Computed values

r2SCAN+rVV10 gives Ge-doped monoclinic Hf₀.₅Zr₀.₅O₂ (P21/c) with 6.25% of cation sites substituted (in-plane cell vectors of the polar phase's (111) plane scaled by +2% biaxial strain, own orientation of lowest energy, one special quasi-random Hf₁₅Zr₁₅Ge₂O₆₄ cell) a volume per cation site of 33.47 Å3 and a mean biaxial stress (tension positive) of -1.6 GPa. r2SCAN+rVV10 predicts that polar orthorhombic (Pca21) HfO2 with Y on 3.12% of the cation sites and Nb on 3.12% of the cation sites (stress-free, one quasi-random Hf30YNbO64 cell) has a volume per cation site of 33.22 Å3 and a mean polar off-site displacement of the anion sublattice from fluorite of 0.285 Å. r2SCAN+rVV10 gives wurtzite Al0.75Sc0.25N with Ga on 8.33% of the cation sites ((0001) film at +1% biaxial strain, one quasi-random Al32Sc12Ga4N48 cell, lowest unconstrained path found for polarization reversal in 48 formula units) a volume per cation at the transition state of 22.93 Å3, a c/a ratio at the transition state of 1.535 and a calculated electronic band gap (at the transition state) of 3.1 eV. r2SCAN+rVV10 gives layered hexagonal (held flat) Ga0.75Sc0.25N with La on 12.5% of the cation sites (stress-free, one quasi-random Ga30Sc12La6N48 cell) a volume per cation site of 25.54 Å3 and a c-to-a ratio of 1.345. r2SCAN+rVV10 predicts that polar orthorhombic (Pca21) ZrO2 with Ce on 6.25% of the cation sites ((001) film at 0% biaxial strain, one quasi-random Zr30Ce2O64 cell) has a volume per cation site of 34.38 Å3, a mean polar off-site displacement of the anion sublattice from fluorite of 0.278 Å and a mean biaxial stress (tension positive) of 0.0 GPa. r2SCAN+rVV10 gives polar o-Hf₀.₅Zr₀.₅O₂ with 6.25% of the cations replaced by Sc and 1.56% of the O sites left vacant as compensation (Hf₁₅Zr₁₅Sc₂O₆₃ SQS (one configuration), (111) film strained biaxially by -3%, collective polarization reversal, o-t-o path) a volume per cation at the transition state of 32.85 Å3 and a calculated electronic band gap (at the transition state) of 4.3 eV. r2SCAN+rVV10 predicts that polar orthorhombic (Pca21) Hf0.5Zr0.5O2 ((111) film at +1% biaxial strain, one quasi-random Hf16Zr16O64 cell, lowest unconstrained path found for polarization reversal in 32 formula units) has a volume per cation at the transition state of 33.65 Å3 and a calculated electronic band gap (at the transition state) of 4.6 eV. r2SCAN+rVV10 gives polar o-ZrO₂ with 3.12% of the cations replaced by Ca and 1.56% of the O sites left vacant as compensation ((001)-oriented film at -1% epitaxial strain, biaxial, one Zr₃₁CaO₆₃ special quasirandom structure, uniform switching in which polar layers become spacers and vice versa) a volume per cation at the transition state of 33.64 Å3 and a calculated electronic band gap (at the transition state) of 4.2 eV.